Calculated properties

Calculations on the (120) facet of triclinic AuZn4LiSi4F30 (space group No. 2) with HSE06, as a correction to r2SCAN+rVV10 yield a HSE06 ionisation potential (IP) of 11.72 eV and an E_vac − E_CBM (HSE06, most stable face) of 8.10 eV.
With r2SCAN, with faces that a learned potential relaxed and DFT didn't, we obtain for cubic Ir8Mg3Ge4 (space group No. 221) a formation energy of a 5 nm nanoparticle from MLIP-relaxed slabs (no DFT relaxation) of -0.109 eV per atom.
With HSE06, we obtain for trigonal WInTlO6 (space group No. 150) a theoretical E_gap of 3.29 eV.
Calculations on trigonal PtIrNi (space group No. 164) with LDA yield a bulk elastic modulus of 319 GPa.
With HSE06, we obtain for orthorhombic GeAs2Te4 (space group No. 31) a theoretical Eg (direct) of 0.24 eV.
With r2SCAN, we obtain for rhombohedral Be3Ac4O9 (space group No. 146) a volume of 14.1 A^3/atom.
With r2SCAN, we obtain for the (0001) facet of rhombohedral ordered WTe0.5Se1.5 (space group No. 160) a surface energy γ of 0.04 J/m^2.
Calculations on Cu6RhO8 (space group P-1) with r2SCAN yield a largest site-resolved magnetic moment of 0.57 μB, a net magnetization of 0.06 T and a magnitude of the spin polarization at the Fermi level of 54 %.